When zirconium-site iridium (Ir_Zr) in baddeleyite (zirconium dioxide) (μ_tot(q = -4) = 1 μB, μ_tot(q = -5) = 0 μB) is calculated with r2SCAN (remark: it has rearranged away from the named sites; one charge is never the lowest (negative U); such energies were too low in their lab check), the vertical electron photoionization energy of the defect in charge state -5 is 1.57 eV.
When the reaction Ir(acac)3* → Ir(CH3C(O)CC(CH3)O)(acac)2* + H* on Ir(211) precovered with 5.5 CO per nm² (1.82 nm² cell, acac: acetylacetonate) is calculated with rev-vdW-DF2, the carbon-hydrogen distance in the activated complex (bond being broken) is 1.58 Å, the magnitude of the TS imaginary frequency with the slab atoms held fixed is 798 1/cm, the q_Bader(ads) at the TS is -0.16 e and the ZPVE correction to the forward barrier height is -0.18 eV.
We ran transition-state theory on r2SCAN+rVV10 on the reaction Si-Si + H2S → Si-SH + H-Si of one molecule with one Si-Si bond in silicon (amorphous, hydrogenated, 10 at.% H, cell formula H12Si108) (at one 2.45 Å bond picked for a low product, with the attacked Si bonded to 1 H and 3 Si, and the leaving Si to 4 Si at angles of 109°, 119° and 122° to the bond) (remark: not checked against measurements; a learned potential made the glass; other bonds change too; some cells of the glass have a lower form; no tunnelling or back reaction) and found that its common logarithm of the rate per bond in s⁻¹ at sorption equilibrium with 1 bar of gas at 400 °C is -3.4 and its common logarithm of the rate per bond in s⁻¹ at sorption equilibrium with 1 bar of gas at 900 °C is 0.7.
When an O vacancy near the interface of Al2SiO5 on GaN(0001) (3.7 Å into the amorphous Al2SiO5 from interface 2, the N face, (000-1), of GaN against Al2SiO5, at a site bonded to 1 Al + 1 Si) is calculated with TASK (remark: one site in one model; includes a wider rearrangement of the stack; not converged with the cell's size; a lower structure may be missing; the same calculation in HSE06 missed its lab check), the thermodynamic charge transition level ε(+2/0) referenced to the GaN valence band maximum is 2.91 eV.